Calculated properties

non-crystalline In-Ga oxide of metal composition In:Ga = 2:1, O atom (bonded to 3 In and 1 Ga; 1.71 Å from the defect) at an O vacancy (charge +2; the missing O was bonded to 2 In and 1 Ga; nearest metals In at 2.0 Å, In at 2.1 Å, Ga at 2.4 Å, In at 2.9 Å and Ga at 3.4 Å); HSE06 on r2SCAN geometries (remark: such values missed their lab check; a learned potential made the glass; includes a lasting rearrangement of the glass; the sign means little, as η is near 1); ¹⁷O quadrupolar coupling constant C_Q: 1.59 MHz
amorphous multicomponent oxide with In, Ga and Zn cations in a mole ratio of 3:1:1, O atom (bonded to 2 In and 1 Ga; 3.90 Å from the defect) at an O vacancy (charge +2; the missing O was bonded to 2 In and 2 Zn; nearest metals Zn at 2.2 Å, In at 2.5 Å, Zn at 2.6 Å, In at 2.7 Å and Zn at 3.6 Å); LAK on r2SCAN geometries (remark: such values missed their lab check; a learned potential made the glass); ¹⁷O quadrupolar coupling constant C_Q: 5.64 MHz
amorphous In-Ga oxide (In:Ga = 1:2), O atom (bonded to 1 In and 2 Ga; 3.17 Å from the defect) at an O vacancy (charge 0; the missing O was bonded to 1 In and 2 Ga; nearest metals Ga at 1.6 Å, In at 1.7 Å, Ga at 1.9 Å, Ga at 3.0 Å and Ga at 3.4 Å); LAK on r2SCAN geometries (remark: such values missed their lab check; a learned potential made the glass); ¹⁷O quadrupolar coupling constant C_Q: 5.82 MHz
non-crystalline In-Zn oxide of metal composition In:Zn = 5:1, O atom (bonded to 4 In; 3.39 Å from the defect) at an O vacancy (charge +2; the missing O was bonded to 3 In and 1 Zn; nearest metals Zn at 2.1 Å, In at 2.4 Å, In at 2.5 Å, In at 2.6 Å and In at 3.1 Å); LAK on r2SCAN geometries (remark: such values missed their lab check; a learned potential made the glass); ¹⁷O quadrupolar coupling constant C_Q: 3.00 MHz
amorphous In-Ga-Zn oxide (In:Ga:Zn = 2:3:1), O atom (neighbours Ga at 1.99 Å (which has 5 O), Ga at 2.04 Å (5 O), In at 2.13 Å (4 O), In at 2.20 Å (6 O); 2.48 Å from the defect) at interstitial H (charge -1; as H on metal; nearest metals Ga at 1.7 Å, In at 1.9 Å, Ga at 2.8 Å, Ga at 3.0 Å and Ga at 3.0 Å); r²SCAN (remark: such values missed their lab check; a learned potential made the glass; usually not the lowest form at this charge); ¹⁷O quadrupolar coupling constant C_Q: 2.18 MHz; EFG asymmetry parameter η: 0.78
amorphous In-Zn oxide (In:Zn = 1:5), O atom (bonded to 4 Zn at 1.96 to 2.08 Å) (the higher in coupling of 2 such), defect-free, quenched sample 5; LAK on r2SCAN geometries (remark: such values missed their lab check; a learned potential made the glass); ¹⁷O quadrupolar coupling constant C_Q: -2.07 MHz
non-crystalline Ga-Zn oxide of metal composition Ga:Zn = 1:1, O atom (neighbours Ga at 1.82 Å (which has 4 O), Zn at 1.89 Å (3 O), Ga at 1.91 Å (4 O); 2.81 Å from the defect) at an O vacancy (charge 0; the missing O was bonded to 2 Ga and 1 Zn; nearest metals Zn at 1.4 Å, Ga at 1.7 Å, Ga at 3.0 Å, Ga at 3.1 Å and Ga at 3.4 Å); HSE06 on r2SCAN geometries (remark: such values missed their lab check; a learned potential made the glass); ¹⁷O quadrupolar coupling constant C_Q: 5.29 MHz; EFG asymmetry parameter η: 0.02
amorphous multicomponent oxide with In, Ga and Zn cations in a mole ratio of 4:1:1, O atom (bonded to 3 In and 1 Ga; 3.65 Å from the defect) at interstitial H (charge -1; as a hydroxyl; nearest metals Zn at 2.4 Å, In at 2.5 Å, Zn at 2.7 Å, In at 2.8 Å and In at 3.0 Å); r²SCAN (remark: such values missed their lab check; a learned potential made the glass; it may ionize in a larger cell; metals trap two of the electrons, and in HSE06 such forms are almost never as stable as charge +1); ¹⁷O quadrupolar coupling constant C_Q: -2.96 MHz; EFG asymmetry parameter η: 0.30
non-crystalline Ga-Zn oxide of metal composition Ga:Zn = 1:5, O atom (bonded to 4 Zn; 3.49 Å from the defect) at interstitial H (charge +1; as a hydroxyl; nearest metals Ga at 2.5 Å, Zn at 2.6 Å, Zn at 2.9 Å, Zn at 2.9 Å and Zn at 3.0 Å); LAK on r2SCAN geometries (remark: such values missed their lab check; a learned potential made the glass); ¹⁷O quadrupolar coupling constant C_Q: 1.83 MHz
amorphous Ga-Zn oxide (Ga:Zn = 2:1), O atom (bonded to 2 Ga and 1 Zn at 1.84 to 2.04 Å), defect-free, quenched sample 8; LAK on r2SCAN geometries (remark: such values missed their lab check; a learned potential made the glass); ¹⁷O quadrupolar coupling constant C_Q: 4.78 MHz
non-crystalline In-Zn oxide of metal composition In:Zn = 1:2, O atom (bonded to 2 In and 2 Zn at 1.94 to 2.34 Å), quenched sample no. 6, free of defects; LAK on r2SCAN geometries (remark: such values missed their lab check; a learned potential made the glass); ¹⁷O quadrupolar coupling constant C_Q: -1.98 MHz
amorphous Ga-Zn oxide (Ga:Zn = 1:2), O atom (bonded to 1 Ga and 3 Zn; 2.93 Å from the defect) at an O vacancy holding one H (charge -1; as H on metal; the missing O was bonded to 1 Ga and 2 Zn; nearest metals Zn at 1.4 Å, Ga at 1.6 Å, Zn at 2.3 Å, Zn at 3.2 Å and Zn at 3.3 Å); LAK on r2SCAN geometries (remark: such values missed their lab check; a learned potential made the glass; metals trap two of the electrons, and in HSE06 such forms are almost never as stable as charge +1); ¹⁷O quadrupolar coupling constant C_Q: -2.40 MHz
amorphous multicomponent oxide with In, Ga and Zn cations in a mole ratio of 3:2:1, O atom (bonded to 2 In and 1 Ga; 2.18 Å from the defect) at interstitial H (charge -1; as a hydroxyl; nearest metals Ga at 2.5 Å, In at 2.6 Å, Zn at 2.6 Å, Zn at 3.0 Å and In at 3.1 Å); r²SCAN (remark: such values missed their lab check; a learned potential made the glass; it may ionize in a larger cell; metals trap two of the electrons, and in HSE06 such forms are almost never as stable as charge +1; includes a lasting rearrangement of the glass); ¹⁷O quadrupolar coupling constant C_Q: 4.79 MHz; EFG asymmetry parameter η: 0.27
amorphous multicomponent oxide with In, Ga and Zn cations in a mole ratio of 1:1:2, O atom (bonded to 1 In, 1 Ga and 2 Zn at 1.87 to 2.16 Å), quenched sample no. 8, free of defects; r2SCAN with semicore states (remark: such values missed their lab check; a learned potential made the glass; the sign means little, as η is near 1); ¹⁷O quadrupolar coupling constant C_Q: 3.11 MHz
amorphous multicomponent oxide with In, Ga and Zn cations in a mole ratio of 1:3:2, O atom (neighbours Ga at 1.87 Å (which has 4 O), In at 2.14 Å (4 O), In at 2.15 Å (5 O); 3.89 Å from the defect) at interstitial H (charge -1; as H on metal; nearest metals In at 1.8 Å, In at 2.3 Å, Ga at 2.4 Å, Ga at 2.7 Å and Ga at 3.1 Å); HSE06 on r2SCAN geometries (remark: such values missed their lab check; a learned potential made the glass; usually not the lowest form at this charge; includes a lasting rearrangement of the glass); ¹⁷O quadrupolar coupling constant C_Q: 5.48 MHz; EFG asymmetry parameter η: 0.26
amorphous multicomponent oxide with In, Ga and Zn cations in a mole ratio of 1:3:6, O atom (bonded to 2 Ga and 1 Zn at 1.82 to 1.89 Å), quenched sample no. 6, free of defects; LAK on r2SCAN geometries (remark: such values missed their lab check; a learned potential made the glass); ¹⁷O quadrupolar coupling constant C_Q: 4.30 MHz